First-principles data

- GaPtYb (Pnma): DFT-r2SCAN number of 4s electrons per gallium atom in filled states 1.1, centroid of the occupied Ga 4s PDOS (EF = 0) -6.78 eV, number of 4p electrons per gallium atom in filled states 2.1, centroid of the occupied Ga 4p PDOS (EF = 0) -3.13 eV
- InNi₄Ca₂Ge₃ (P4̄m2): DFT-r2SCAN number of 4s electrons per germanium atom in filled states 1.5, centroid of the occupied Ge 4s PDOS (EF = 0) -8.96 eV, number of 4p electrons per germanium atom in filled states 3.3, centroid of the occupied Ge 4p PDOS (EF = 0) -3.24 eV
- PdZrHf₄ (P4/mmm): DFT-r2SCAN number of 5d electrons per hafnium atom in filled states 3.0, centroid of the occupied Hf 5d PDOS (EF = 0) -1.62 eV, number of 4d electrons per zirconium atom in filled states 3.1, centroid of the occupied Zr 4d PDOS (EF = 0) -1.35 eV, number of 4d electrons per palladium atom in filled states 9.2, centroid of the occupied Pd 4d PDOS (EF = 0) -3.77 eV
- LiSeF₅ (Cc): DFT-r2SCAN number of 4p electrons per selenium atom in filled states 1.7, mean energy of the filled selenium 4p states measured from the valence band edge -5.33 eV, number of 2p electrons per fluorine atom in filled states 5.6, mean energy of the filled fluorine 2p states measured from the valence band edge -2.70 eV
- Al₃Rh₂FeZr₂Hf (Amm2): DFT-r2SCAN number of 4d electrons per rhodium atom in filled states 8.3, centroid of the occupied Rh 4d PDOS (EF = 0) -3.09 eV, number of 3p electrons per aluminum atom in filled states 2.3, centroid of the occupied Al 3p PDOS (EF = 0) -2.93 eV
- Fe₄MgP₁₂O₃₆ (P1): r²SCAN+U number of 3d electrons per iron atom in filled states 5.8, centroid of the occupied Fe 3d PDOS (EF = 0) -5.65 eV, number of 3p electrons per phosphorus atom in filled states 1.0, centroid of the occupied P 3p PDOS (EF = 0) -7.55 eV, number of 2p electrons per oxygen atom in filled states 4.8, centroid of the occupied O 2p PDOS (EF = 0) -5.18 eV
- Cu₆GeMoS₈ (F4̄3m): DFT-r2SCAN number of 3d electrons per copper atom in filled states 9.7, mean energy of the filled copper 3d states measured from the valence band edge -2.23 eV, number of 4s electrons per germanium atom in filled states 1.2, mean energy of the filled germanium 4s states measured from the valence band edge -10.63 eV, number of 4p electrons per germanium atom in filled states 2.2, number of 4d electrons per molybdenum atom in filled states 4.9
- AgGa4Al (C2/c): DFT-r2SCAN number of 4d electrons per silver atom in filled states 9.7, centroid of the occupied Ag 4d PDOS (EF = 0) -5.44 eV, number of 4s electrons per gallium atom in filled states 1.2, centroid of the occupied Ga 4s PDOS (EF = 0) -5.84 eV, number of 4p electrons per gallium atom in filled states 2.0, centroid of the occupied Ga 4p PDOS (EF = 0) -4.08 eV
- RhCoCaAs₂ (I4̄m2): DFT-r2SCAN number of 3d electrons per cobalt atom in filled states 7.9, centroid of the occupied Co 3d PDOS (EF = 0) -2.24 eV, number of 4d electrons per rhodium atom in filled states 8.4, centroid of the occupied Rh 4d PDOS (EF = 0) -3.18 eV, number of 4s electrons per arsenic atom in filled states 1.7, centroid of the occupied As 4s PDOS (EF = 0) -12.21 eV
- TcTaSi (P6̄2m): DFT-r2SCAN number of 5d electrons per tantalum atom in filled states 4.1, centroid of the occupied Ta 5d PDOS (EF = 0) -3.53 eV, number of 4d electrons per technetium atom in filled states 6.3, centroid of the occupied Tc 4d PDOS (EF = 0) -3.29 eV, number of 3p electrons per silicon atom in filled states 2.9, centroid of the occupied Si 3p PDOS (EF = 0) -4.79 eV
- Fr2Li2CoO4 (P-1): r²SCAN+U number of 3d electrons per cobalt atom in filled states 6.7, mean energy of the filled cobalt 3d states measured from the valence band edge -4.79 eV, number of 2p electrons per oxygen atom in filled states 5.2, mean energy of the filled oxygen 2p states measured from the valence band edge -1.69 eV
- mercury tetrathiocyanatocobaltate (I4̄): DFT-r2SCAN number of 5d electrons per mercury atom in filled states 10, mean energy of the filled mercury 5d states measured from the valence band edge -6.30 eV, number of 3d electrons per cobalt atom in filled states 7.2, mean energy of the filled cobalt 3d states measured from the valence band edge -2.33 eV, number of 2p electrons per carbon atom in filled states 2.1, mean energy of the filled carbon 2p states measured from the valence band edge -4.57 eV
- C14H26AuF6N10Ni2O4P (P-1): r²SCAN+rVV10 number of 3p electrons per phosphorus atom in filled states 0.8, mean energy of the filled phosphorus 3p states measured from the valence band edge -9.41 eV, number of 2p electrons per oxygen atom in filled states 4.7, mean energy of the filled oxygen 2p states measured from the valence band edge -4.40 eV, number of 2p electrons per nitrogen atom in filled states 3.8, mean energy of the filled nitrogen 2p states measured from the valence band edge -5.40 eV
- C₁₂H₁₂N₂O₆ (P1̄): r²SCAN+rVV10 number of 2p electrons per carbon atom in filled states 2.5, mean energy of the filled carbon 2p states measured from the valence band edge -5.34 eV, number of 1s electrons per hydrogen atom in filled states 0.6, mean energy of the filled hydrogen 1s states measured from the valence band edge -6.61 eV, number of 2p electrons per oxygen atom in filled states 4.6, mean energy of the filled oxygen 2p states measured from the valence band edge -3.92 eV
- La₂SeF₄ (P4₂/mnm): DFT-r2SCAN number of 2p electrons per fluorine atom in filled states 5.5, mean energy of the filled fluorine 2p states measured from the valence band edge -4.00 eV
- Rh₄YLa₆ (P1): DFT-r2SCAN number of 4d electrons per rhodium atom in filled states 8.3, centroid of the occupied Rh 4d PDOS (EF = 0) -2.61 eV
- Ac6CrSi2S14 (P1): r²SCAN+rVV10 number of 3p electrons per sulfur atom in filled states 4.6, mean energy of the filled sulfur 3p states measured from the valence band edge -3.49 eV
- Rh₃NbY₂ (R3̄m): DFT-r2SCAN number of 4d electrons per yttrium atom in filled states 2.0, centroid of the occupied Y 4d PDOS (EF = 0) -2.37 eV, number of 4d electrons per niobium atom in filled states 4.2, centroid of the occupied Nb 4d PDOS (EF = 0) -2.67 eV, number of 4d electrons per rhodium atom in filled states 8.3, centroid of the occupied Rh 4d PDOS (EF = 0) -2.86 eV
- Sc₂BiTl₃Te₆ (C2/m): r²SCAN+rVV10 number of 3d electrons per scandium atom in filled states 1.6, mean energy of the filled scandium 3d states measured from the valence band edge -2.80 eV, number of 5s electrons per tellurium atom in filled states 1.8, mean energy of the filled tellurium 5s states measured from the valence band edge -11.48 eV, number of 5p electrons per tellurium atom in filled states 4.5, mean energy of the filled tellurium 5p states measured from the valence band edge -2.95 eV
- Ga₃PdLa₆ (Pnnm): DFT-r2SCAN number of 5d electrons per lanthanum atom in filled states 2.2, centroid of the occupied La 5d PDOS (EF = 0) -1.52 eV, number of 4f electrons per lanthanum atom in filled states 0.2, centroid of the occupied La 4f PDOS (EF = 0) -1.10 eV, number of 4d electrons per palladium atom in filled states 9.1, centroid of the occupied Pd 4d PDOS (EF = 0) -3.63 eV
- Pd₃YGe₂ (P6₃/mmc): DFT-r2SCAN number of 4p electrons per germanium atom in filled states 2.9, centroid of the occupied Ge 4p PDOS (EF = 0) -3.51 eV
- ZnMgSe₂ (Pnma): r²SCAN+rVV10 number of 3d electrons per zinc atom in filled states 10, mean energy of the filled zinc 3d states measured from the valence band edge -6.02 eV, number of 4p electrons per selenium atom in filled states 5.3, mean energy of the filled selenium 4p states measured from the valence band edge -1.80 eV
- In4Sn3 (P21/m): DFT-r2SCAN number of 5s electrons per indium atom in filled states 1.3, centroid of the occupied In 5s PDOS (EF = 0) -4.85 eV, number of 5p electrons per indium atom in filled states 1.8, centroid of the occupied In 5p PDOS (EF = 0) -3.38 eV, number of 5s electrons per tin atom in filled states 1.5, centroid of the occupied Sn 5s PDOS (EF = 0) -6.77 eV
- C₁₅H₉Cl₂NO₃ (P1̄): r²SCAN+rVV10 number of 2p electrons per nitrogen atom in filled states 1.8, mean energy of the filled nitrogen 2p states measured from the valence band edge -8.00 eV, number of 3p electrons per chlorine atom in filled states 5.0, mean energy of the filled chlorine 3p states measured from the valence band edge -3.18 eV
- C16H15F6N2P (P-1): r²SCAN+rVV10 number of 2p electrons per nitrogen atom in filled states 3.0, mean energy of the filled nitrogen 2p states measured from the valence band edge -6.20 eV, number of 2p electrons per fluorine atom in filled states 5.6, mean energy of the filled fluorine 2p states measured from the valence band edge -4.61 eV
- In3CrF6 (P4/mnc): r²SCAN+U number of 2p electrons per fluorine atom in filled states 5.6, mean energy of the filled fluorine 2p states measured from the valence band edge -4.62 eV
- U₂ScK₃Se₆ (C2/m): r²SCAN+rVV10 number of 4p electrons per selenium atom in filled states 4.8, mean energy of the filled selenium 4p states measured from the valence band edge -3.44 eV
- Os₂Eu₂Si₂B (C2/m): DFT-r2SCAN number of 3p electrons per silicon atom in filled states 2.7, centroid of the occupied Si 3p PDOS (EF = 0) -3.14 eV, number of 2p electrons per boron atom in filled states 2.3, centroid of the occupied B 2p PDOS (EF = 0) -2.91 eV
- AlCo₅Fe₂B₂ (P4/mbm): DFT-r2SCAN number of 3d electrons per iron atom in filled states 6.5, centroid of the occupied Fe 3d PDOS (EF = 0) -3.58 eV, number of 3d electrons per cobalt atom in filled states 7.9, centroid of the occupied Co 3d PDOS (EF = 0) -2.36 eV, number of 3p electrons per aluminum atom in filled states 2.5, centroid of the occupied Al 3p PDOS (EF = 0) -4.12 eV
- In₄PtPd₃ (R3̄m): DFT-r2SCAN number of 5p electrons per indium atom in filled states 2.1, centroid of the occupied In 5p PDOS (EF = 0) -4.12 eV
- BiZr₂Sc₂Sb (I4mm): DFT-r2SCAN number of 6p electrons per bismuth atom in filled states 3.9, centroid of the occupied Bi 6p PDOS (EF = 0) -3.32 eV, number of 5s electrons per antimony atom in filled states 1.5, centroid of the occupied Sb 5s PDOS (EF = 0) -10.13 eV, number of 5p electrons per antimony atom in filled states 3.9, centroid of the occupied Sb 5p PDOS (EF = 0) -3.43 eV
- Ag₇Rh (Fm3̄m): DFT-r2SCAN number of 4d electrons per rhodium atom in filled states 8.7, centroid of the occupied Rh 4d PDOS (EF = 0) -1.12 eV, number of 4d electrons per silver atom in filled states 9.9, centroid of the occupied Ag 4d PDOS (EF = 0) -4.54 eV